DFT results

Calculations on Au2Co2Cu4Ru (space group #71) with PET-OMat-S (machine-learned potential) (remark: doubtful: the cell and its end members may not have kept one structure) yield a mixing energy relative to RuCu4Au4 and RuCo4Cu4 in the I4/mmm structure of 60.90 meV/atom.